Q: What does DFT-PBEsol give for substitutional Ba on the Ca site (Ba_Ca) in CaSc2In3 intermetallic (space group P4/mmm, no. 123) (1 in 4)?
A: The N(E) within ~0.4 eV of E_F is 0.709 states/eV per atom.

Q: What does DFT-r2SCAN give for Ca1 Cu3 Ge4 O12 (space group Im-3, no. 204)?
A: The theoretical electronic band gap is 1.87 eV.

Q: What does SG4 give for Ti substituting for Ta (next to 12 Co, 1 Ta and 3 W) in Ta3WCo8 (space group P3m1) (1 in 9) (remark: doubtful: it includes the strain energy of another functional's geometry)?
A: The energy of substitution is -0.10 eV.

Q: What does DFT (LDA) give for a neutral N-on-C antisite in CoAg3C6N6 (space group P-31m) (32-atom cell, from the pure elements) (remark: doubtful: it includes the strain energy of another functional's geometry)?
A: The formation energy E_f is 0.32 eV.

Task: estimate the DFT-PBEsol result for Cu substituting for Rh in MgRhPtAl (space group F-43m) (1 in 8).
Answer: N(E) within ~0.4 eV of E_F 0.392 states/eV per atom

Task: estimate the DFT (LDA) result for PtCuAl6 intermetallic (space group Pmmm, no. 47).
Answer: N(E) within ~0.4 eV of E_F 0.360 states/eV per atom

Task: estimate the DFT-r2SCAN result for the (100) surface of CsAuClF2 (space group C2/m) (9.4 Å film).
Answer: average nearest-neighbor distance ⟨d_NN⟩ 2.264 angstrom, extent of the slab's atomic coordinates along the surface normal 10.30 angstrom and shortest interatomic distance 1.927 angstrom

Task: estimate the DFT-HSE06 result for a neutral Zn vacancy defect (Vac_Zn) (site 1 of 5) in Ca2Zn7Ga intermetallic (space group P-4m2, no. 115) (30-atom cell, from the pure elements) (remark: doubtful: it includes the strain energy of another functional's geometry).
Answer: formation energy E_f 0.55 eV

Task: estimate the DFT-HSE06 result for the (100) face of HfMo2Ga2 intermetallic (space group P4/mbm, no. 127) (10.3 Å film).
Answer: N(E) within ~0.2 eV of E_F 0.492 states/eV per atom

Task: estimate the PBEsol+D3(BJ) result for B2 Ba1 Bi2 O7 (space group R32, no. 155).
Answer: heat of formation -2.18 eV atom⁻¹

Task: estimate the DFT-HSE06 result for a neutral O vacancy (site 3 of 5) in MgSn2O5 (space group Cmc21) (32-atom cell).
Answer: average outward movement of the atoms coordinating the defect site 0.027 angstrom and greatest distance moved by any host atom 0.341 angstrom

Q: What does Stillinger-Weber (force field) give for HgZn2Te3 (space group P3m1)?
A: The lowest zone-center optical phonon frequency (negative if imaginary) is 37.43 1/cm.

Task: estimate the r2SCAN+D3(BJ)-ATM result for Re substituting for Ga in InGaZnO4 (space group R3m) (1 in 4).
Answer: total spin moment per cell 3.975 Bohr magnetons

Q: What does rev-vdW-DF2 give for the D019 Ti3Sn (10-10) surface (5.1 Å film)?
A: The WF is 4.59 eV.

Task: estimate the rev-vdW-DF2 result for the (110) face of ZnGaBi intermetallic (space group F-43m, no. 216) (18.6 Å film) (remark: doubtful: it includes the strain energy of another functional's geometry).
Answer: surface energy σ 0.47 J m-2

Task: estimate the DFT (LDA) result for Ba3Cu2Si4 (barium copper silicide) (space group C2/m, no. 12).
Answer: heat of formation -0.43 eV atom⁻¹

Q: What does HISS give for the (10-10) surface of Zr2Fe3Si (space group P63/mmc) (12.8 Å film)?
A: The N(E) within ~0.2 eV of E_F is 0.292 states/eV per atom, the spin polarization near the Fermi level is -5.32 % and the highest spin magnetic moment among all atomic sites is 3.357 Bohr magnetons.

Task: estimate the DFT-PBEsol result for a neutral Cu interstitial in CrAs2 (space group Pnn2) (36-atom cell, As-rich).
Answer: formation energy E_f 1.15 eV

Q: What does DFT-PBEsol give for MgZnSiGeP4 (space group I-4)?
A: The directionally averaged hole effective mass (harmonic mean) is 0.323 mₑ, the G_VRH is 39.73 GPa, the E_Hill is 102.2 GPa, the elastic constant C11 is 117.7 GPa, the elastic constant C12 is 58.72 GPa and the elastic constant C13 is 63.13 GPa.

Task: estimate the DFT-r2SCAN result for a (110)-oriented film of Pd5Sn intermetallic (about 9 Å thick ({111} on the underlying cubic axes)).
Answer: N(E) within ~0.2 eV of E_F 0.686 states/eV per atom

Q: What does DFT-HSE06 give for the (100) face of Fr2MgF4 (francium magnesium fluoride) (space group I4/mmm, no. 139) (10.5 Å film)?
A: The average nearest-neighbor distance ⟨d_NN⟩ is 2.287 angstrom, the extent of the slab's atomic coordinates along the surface normal is 8.549 angstrom and the shortest interatomic distance is 1.914 angstrom.

Q: What does DFT-HSE06 give for the (101) surface of ZrTa2Al4 (space group I4/mmm) (8.4 Å film) (remark: doubtful: it includes the strain energy of another functional's geometry)?
A: The surface energy σ is 2.11 J m-2.

Task: estimate the PET-MAD-S 1.6 (machine-learned potential) result for the S1 Se2 Zn3 (100) surface (space group I-4m2, no. 119) (7.8 Å film).
Answer: surface energy σ 0.46 J m-2

Task: estimate the rVV10 result for Nb2 S2 Se4 W1 (space group Cm, no. 8).
Answer: atomic volume 21.7 A^3/atom

Task: estimate the DFT-r2SCAN result for the (110) surface of Ca2PtAs2 (space group C2/m) (7.9 Å film).
Answer: average nearest-neighbor distance ⟨d_NN⟩ 2.596 angstrom, extent of the slab's atomic coordinates along the surface normal 6.801 angstrom and shortest interatomic distance 2.370 angstrom

Q: What does HISS give for substitutional As on the P site (As_P) in MgPt5P (magnesium platinum phosphide) (space group P4/mmm, no. 123) (1 in 4)?
A: The N(E) within ~0.4 eV of E_F is 0.281 states/eV per atom.

Task: estimate the DFT-PBEsol result for neutral antisite Sb on the P sublattice (Sb_P) in Al3 P2 Sb1 (space group Imm2, no. 44) (54-atom cell, from the pure elements).
Answer: formation energy E_f 1.19 eV

Task: estimate the HSEsol result for the (010) face of Co2Hf3Ge4 (cobalt hafnium germanide) (space group C2/m, no. 12) (7.9 Å film) (remark: doubtful: it includes the strain energy of another functional's geometry).
Answer: surface energy σ 1.46 J m-2

Q: What does DFT-r2SCAN give for the (101) face of Ca3Ag2Zn intermetallic (space group P4/mmm, no. 123) (6.9 Å film) (remark: doubtful)?
A: The N(E) within ~0.2 eV of E_F is 0.663 states/eV per atom.

Q: What does r2SCAN+D4 give for Cd1 Li2 S4 Si1 (space group I-4, no. 82)?
A: The directionally averaged hole effective mass (harmonic mean) is 1.442 mₑ.

Q: What does DFT-r2SCAN give for substitutional Cu on the Pd site (Cu_Pd) in SrPd4In intermetallic (space group F-43m, no. 216) (1 in 16)?
A: The lattice constant a is 7.660 angstrom, the avg. dopant–NN distance (6 neighbors) is 2.594 angstrom and the per-atom volume change ΔV/V_0 is -0.565 %.

Task: estimate the r2SCAN+rVV10 result for substitutional As on the O site (As_O) (site 1 of 3) in brownmillerite dicalcium aluminate (5% As).
Answer: total spin moment per cell 1 Bohr magnetons and highest spin magnetic moment among all atomic sites 0.405 Bohr magnetons